Calculations on a S-for-As substitution (S_As) in Ca4NAsTe (space group No. 63) (1 of 4 replaced) with MACE-MPA-0 (machine-learned potential) yield a substitutional energy of -0.62 eV.